Simulation summary

Task: estimate the r2SCAN meta-GGA result for the (001) face of monoclinic Na6ZnSn2 [C2/m, monoclinic] (Na-terminated, with Na and Sn beneath).
Answer: surface relaxation Δz of the outer Na atoms (relative to the slab center, outward positive) -0.32 Å